Computed values

Crystal	Case	Functional	Remark	Result
Ru(0001) surface with a 1/4 ML p(2×2) oxygen adlayer in hcp hollow sites	Pt atom (bonded to 4 C, and to 3 Ru of the surface) of intact adsorbed Pt(MeCp)Me3, coverage 0.99 per nm²	r2SCAN ΔSCF on r2SCAN+rVV10 geometries	its lab check passed, but had no case like this; partly dissociated, with a bond stretched by over 18%; its calibration, in a metal, may not carry over; less sure for a transition metal in a compound	core-level Pt 4f7/2 binding energy (from the Fermi level, calibrated to one measured line) 72.29 eV
clean Pt(111) surface	surface Pt atom (bonded to 9 Pt, and to C of the adsorbate; 0.2 Å above the adsorbate-free surface's top heavy atom; one of 2 alike) beside intact adsorbed C2H4, coverage 0.94 per nm²	PBEsol ΔSCF on r2SCAN+rVV10 geometries	-	core-level Pt 4f7/2 binding energy (from the Fermi level, calibrated to one measured line) 71.32 eV; core-level Pt 4f7/2 binding-energy shift (relative to the substrate's own line) 0.26 eV